Calculated properties

formula, case, theory, shortest P-Al distance from the solute [Å], Bader charge of the P solute [e], Voronoi volume of the P solute [Å³]
P substituting for Al at the Σ5 (310)[001] symmetric tilt grain boundary in θ-CuAl2, "most stable site, one solute atom per 0.91 nm²", r2SCAN meta-GGA, 2.42, -2.07, 16.5